First-principles data

According to r2SCAN meta-GGA, NbMnNiBe3 (space group R3m) has a net spin moment of 0.33 μB/atom.

At the r²SCAN+rVV10 level, Ba2MgBe3P4 (space group C222) shows a formation enthalpy of -0.89 eV atom⁻¹.